free-standing (111) slab of monoclinic (P21/c) Hf₀.₅Zr₀.₅O₂ with 5 cation layers, cations ordered in alternating Hf and Zr planes, 6 H₂O per surface, in-plane cell area 49 Å²; one-shot HSE06 on r2SCAN+rVV10 orbitals and geometries (remark: not checked against measurements; some molecules are loosely bound and turn easily; sensitive to the arrangement of H); ionisation potential shift relative to the clean slab (measured from the bulk valence band maximum, averaged over the two faces) -1.16 eV
free-standing (010) slab of monoclinic (P21/c) ZrO₂ with 6 cation layers, 1 H₂O adsorbed on each surface per 27 Å² cell; one-shot HSE06 on r2SCAN+rVV10 orbitals and geometries (remark: not checked against measurements; sensitive to the arrangement of H); ionisation potential shift relative to the clean slab (measured from the bulk valence band maximum, averaged over the two faces) -1.11 eV
a free-standing (110) film of 6 cation layers cut from tetragonal (P42/nmc) HfO2, indexed on a 3.6 × 3.6 × 5.2 Å cell, with 2 HF taken up on each face per 26 Å² cell; one-shot HSE06 on r2SCAN+rVV10 orbitals and geometries (remark: not checked against measurements; it may have no barrier to the lower form; the bare film was held to its symmetry; sensitive to the arrangement of H; only metastable); ionisation potential shift relative to the clean slab (measured from the bulk valence band maximum, averaged over the two faces) -0.82 eV
(110)-cut slab of B1-MgO (Fm-3m) with 10 cationic layers and vacuum on both sides, (2×2) surface cell of 50 Å², 3 H₂O adsorbed per side; one-shot HSE06 on r2SCAN+rVV10 orbitals and geometries (remark: not checked against measurements; sensitive to the arrangement of H); ionisation potential shift relative to the clean slab (measured from the bulk valence band maximum, averaged over the two faces) -0.06 eV
freestanding corundum-type Al₂O₃ (α phase, R-3c) nanosheet with (11-20) faces and a thickness of 6 cation layers, Miller indices referred to a 4.8 × 4.8 × 13.0 Å cell, 2 H₂O adsorbed per 36 Å² surface cell on each side; one-shot HSE06 on r2SCAN+rVV10 orbitals and geometries (remark: not checked against measurements; sensitive to the arrangement of H); ionisation potential shift relative to the clean slab (measured from the bulk valence band maximum, averaged over the two faces) -2.33 eV
anatase TiO₂ (100) (bulk I41/amd, free-standing slab, 8 cation layers), (2×1) surface cell of 72 Å², 7 H₂O adsorbed per side; one-shot HSE06 on r2SCAN+rVV10 orbitals and geometries (remark: not checked against measurements; some molecules are loosely bound and turn easily; sensitive to the arrangement of H); ionisation potential shift relative to the clean slab (measured from the bulk valence band maximum, averaged over the two faces) -0.78 eV
free-standing (100) film of 6 cation layers cut from body-centred tetragonal (P42/mnm) GaN, orientation referred to a 5.5 Å × 5.5 Å × 3.2 Å cell, 2×1 periodic cell, after adsorption of 2 HF per 35 Å² on each face; one-shot HSE06 on r2SCAN+rVV10 orbitals and geometries (remark: not checked against measurements; sensitive to the arrangement of H); ionisation potential shift relative to the clean slab (measured from the bulk valence band maximum, averaged over the two faces) 2.15 eV
a free-standing (110) film of 8 cation layers cut from cubic (fluorite, Fm-3m) CeO2, with 1 NH3 taken up on each face per 42 Å² cell; one-shot HSE06 on r2SCAN+rVV10 orbitals and geometries (remark: not checked against measurements; sensitive to the arrangement of H); ionisation potential shift relative to the clean slab (measured from the bulk valence band maximum, averaged over the two faces) -0.62 eV
freestanding (10-10)-oriented film of wurtzite ZnO (P63mc, 6 cation layers thick), (2×1) surface cell of 34 Å², 3 H₂O adsorbed per side; one-shot HSE06 on r2SCAN+rVV10 orbitals and geometries (remark: not checked against measurements; some molecules are loosely bound and turn easily; sensitive to the arrangement of H); ionisation potential shift relative to the clean slab (measured from the bulk valence band maximum, averaged over the two faces) -0.12 eV
free-standing (01-11) film of 6 cation layers cut from hexagonal (P-3m1) La2O3, orientation referred to a 3.9 Å × 3.9 Å × 6.1 Å cell, 2×1 periodic cell, after adsorption of 5 HF per 55 Å² on each face; one-shot HSE06 on r2SCAN+rVV10 orbitals and geometries (remark: not checked against measurements; sensitive to the arrangement of H); ionisation potential shift relative to the clean slab (measured from the bulk valence band maximum, averaged over the two faces) 0.76 eV